Calculated properties

With PBEsol, we obtain for NbCa2N3 (space group C2/c, No. 15) a polycrystalline shear wave velocity of 3.631 km s⁻¹ and a θ_D from the mean sound velocity of 490.0 K.
Calculations on BaMg4Sn2Si (space group P4/mmm) with PET-MAD-S 1.6 (machine-learned potential) yield a mean atomic volume of 26.1 A^3/atom.